Computed values

amorphous Al2O3, reaction Al-O + NH3 → Al-NH2 + H-O of one molecule with one Al-O bond, at one 1.83 Å bond picked for a low transition state, with the attacked Al bonded to 5 O, and the leaving O to 3 Al at angles of 118° and 148° to the bond
functional: PBE0-D3(BJ) on r2SCAN+rVV10 geometries
remark: a learned potential made the glass
calculated electronic gap of the cell at k = 0 before the gas molecule enters: 6.23 eV
calculated supercell band gap at Γ with the unreacted molecule nearby: 6.35 eV
calculated E$_g$(Γ) at the transition state: 5.08 eV
calculated HOMO–LUMO gap of the product cell at Γ: 6.19 eV

amorphous HfSiO4, reaction Hf-O + NH3 → Hf-NH2 + H-O of one molecule with one Hf-O bond, at one 1.97 Å bond picked for a low transition state and for a low product, with the attacked Hf bonded to 6 O, and the leaving O to 2 Hf at an angle of 107° to the bond
functional: PBE0-D3(BJ) on r2SCAN+rVV10 geometries
remark: a learned potential made the glass; the attacked bond doesn't fully break
calculated E$_g$(Γ) at the transition state: 5.58 eV
calculated HOMO–LUMO gap of the product cell at Γ: 6.80 eV

amorphous phase of HfO$_2$, reaction Hf-O + H2 → Hf-H + H-O of one molecule with one Hf-O bond, single 1.92 Å bond picked for low TS energy, attacked Hf 7-fold coordinated by O, leaving O 2-fold coordinated by Hf, bond angle at that O 113°
functional: r2SCAN+rVV10
remark: a learned potential made the glass; the attacked bond doesn't fully break
calculated HOMO–LUMO gap of the product cell at Γ: 4.47 eV

amorphous phase of MgSiO$_3$, reaction Si-O + HF → Si-F + H-O of one molecule with one Si-O bond, one site chosen for a low-lying TS, bond length 1.59 Å, attacked Si neighbors: 4 O, leaving O neighbors: 1 Si + 2 Mg, angles to the bond: 90°, 135°
functional: PBE0-D3(BJ) on r2SCAN+rVV10 geometries
remark: a learned potential made the glass
calculated electronic gap of the cell at k = 0 before the gas molecule enters: 6.06 eV
calculated supercell band gap at Γ with the unreacted molecule nearby: 5.96 eV

amorphous phase of SiO$_2$, reaction Si-O + CH3OH → Si-OCH3 + H-O of one molecule with one Si-O bond, attack on Si bonded to 4 O, cleaving one typical 1.62 Å bond to O that bridges 2 Si at 142°
functional: PBE0-D3(BJ) on r2SCAN+rVV10 geometries
remark: a learned potential made the glass
calculated electronic gap of the cell at k = 0 before the gas molecule enters: 8.30 eV
calculated supercell band gap at Γ with the unreacted molecule nearby: 6.88 eV
calculated E$_g$(Γ) at the transition state: 8.01 eV
calculated HOMO–LUMO gap of the product cell at Γ: 7.68 eV

amorphous SiBCN with 8% H (modelled as Si28B24N54C8H10), reaction Si-C + NH3 → Si-NH2 + H-C of one molecule with one Si-C bond, at one 1.77 Å bond picked for a low transition state and for a low product, with the attacked Si bonded to 2 N and 1 C, and the leaving C to 1 B and 2 Si at angles of 110° and 117° to the bond
functional: PBE0-D3(BJ) on r2SCAN+rVV10 geometries
remark: the glass is a bond-switching model; this glass's gap and easiest reactions may be those of defects
calculated electronic gap of the cell at k = 0 before the gas molecule enters: 4.09 eV
calculated supercell band gap at Γ with the unreacted molecule nearby: 4.01 eV

amorphous phase of SnO$_2$, reaction Sn-O + HF → Sn-F + H-O of one molecule with one Sn-O bond, representative scissile bond of 2.25 Å, attacked Sn center 6-fold coordinated by O, departing O 3-fold by Sn, angled 106° and 118° from that bond
functional: PBE0-D3(BJ) on r2SCAN+rVV10 geometries
remark: a learned potential made the glass
calculated electronic gap of the cell at k = 0 before the gas molecule enters: 3.08 eV

amorphous phase of Si$_2$N$_2$O, reaction Si-O + NH3 → Si-NH2 + H-O of one molecule with one Si-O bond, scissile bond of 1.63 Å chosen to give a low-energy transition structure, attacked Si center bearing 3 O and 1 N, departing O 2-fold coordinated by Si with a bond angle of 122°
functional: r2SCAN+rVV10
remark: a learned potential made the glass
calculated electronic gap of the cell at k = 0 before the gas molecule enters: 4.11 eV
calculated supercell band gap at Γ with the unreacted molecule nearby: 4.18 eV

amorphous Ta3N5, reaction Ta-N + HF → Ta-F + H-N of one molecule with one Ta-N bond, at one 2.07 Å bond picked as typical, with the attacked Ta bonded to 5 N, and the leaving N to 3 Ta at angles of 103° and 121° to the bond
functional: PBE0-D3(BJ) on r2SCAN+rVV10 geometries
remark: a learned potential made the glass
calculated electronic gap of the cell at k = 0 before the gas molecule enters: 3.08 eV

amorphous phase of TiO$_2$, reaction Ti-O + H2O → Ti-OH + H-O of one molecule with one Ti-O bond, representative scissile bond of 2.02 Å, attacked Ti center 6-fold coordinated by O, departing O 3-fold by Ti, angled 101° and 138° from that bond
functional: PBE0-D3(BJ) on r2SCAN+rVV10 geometries
remark: a learned potential made the glass
calculated electronic gap of the cell at k = 0 before the gas molecule enters: 4.96 eV
calculated supercell band gap at Γ with the unreacted molecule nearby: 4.83 eV

amorphous phase of HfAl$_2$O$_5$, reaction Hf-O + H2O → Hf-OH + H-O of one molecule with one Hf-O bond, attack at Hf in 7-fold O coordination, breaking a typical 2.08 Å bond to O, which has 1 Al and 3 Hf nearest neighbors and bond angles of 100°, 100° and 115° with that bond
functional: PBE0-D3(BJ) on r2SCAN+rVV10 geometries
remark: a learned potential made the glass; the molecule falls apart with no barrier; the attacked bond doesn't fully break
calculated HOMO–LUMO gap of the product cell at Γ: 6.52 eV

a-SiOCN (11 at.% H, Si$_{40}$O$_{40}$N$_{18}$C$_{10}$H$_{14}$ supercell), reaction Si-N + HCl → Si-Cl + H-N of one molecule with one Si-N bond, one typical site, r(Si–N) = 1.72 Å, CN of attacked Si = 2 O + 2 N, CN of leaving N = 3 Si, θ(Si–N–Si) = 122°, 127° from the reacting bond
functional: r2SCAN+rVV10
remark: the glass is a bond-switching model
calculated electronic gap of the cell at k = 0 before the gas molecule enters: 4.34 eV
calculated supercell band gap at Γ with the unreacted molecule nearby: 4.33 eV

amorphous phase of InGaZnO$_4$, reaction Ga-O + HF → Ga-F + H-O of one molecule with one Ga-O bond, one site chosen for a low-lying TS, bond length 1.91 Å, attacked Ga neighbors: 5 O, leaving O neighbors: 2 Ga + 1 In, angles to the bond: 104°, 105°
functional: PBE0-D3(BJ) on r2SCAN+rVV10 geometries
remark: a learned potential made the glass
calculated electronic gap of the cell at k = 0 before the gas molecule enters: 3.34 eV

amorphous SiOC (9 at.% C, no H, modeled as Si$_{42}$C$_{10}$O$_{64}$), reaction Si-O + H2 → Si-H + H-O of one molecule with one Si-O bond, attack on Si bonded to 4 O, cleaving one typical 1.61 Å bond to O that bridges 2 Si at 121°
functional: r2SCAN+rVV10
remark: the glass is a bond-switching model; the attacked bond doesn't fully break
calculated E$_g$(Γ) at the transition state: 5.48 eV
calculated HOMO–LUMO gap of the product cell at Γ: 5.28 eV

a-SiN:H with 20 at.% H (Si$_{44}$N$_{62}$H$_{26}$ model), reaction Si-N + CH3OH → Si-OCH3 + H-N of one molecule with one Si-N bond, at one 1.79 Å bond picked for a low transition state and for a low product, with the attacked Si bonded to 1 H and 3 N, and the leaving N to 1 H and 2 Si at angles of 109° and 136° to the bond
functional: PBE0-D3(BJ) on r2SCAN+rVV10 geometries
remark: the glass is a bond-switching model
calculated electronic gap of the cell at k = 0 before the gas molecule enters: 6.19 eV
calculated supercell band gap at Γ with the unreacted molecule nearby: 6.09 eV

amorphous phase of Al$_2$SiO$_5$, reaction Si-O + NH3 → Si-NH2 + H-O of one molecule with one Si-O bond, at one 1.61 Å bond of the attacked SiO4 unit, selected for low transition-state energy, the leaving O bridging 1 Si and 1 Al at an angle of 122°
functional: PBE0-D3(BJ) on r2SCAN+rVV10 geometries
remark: a learned potential made the glass
calculated electronic gap of the cell at k = 0 before the gas molecule enters: 6.51 eV
calculated supercell band gap at Γ with the unreacted molecule nearby: 6.48 eV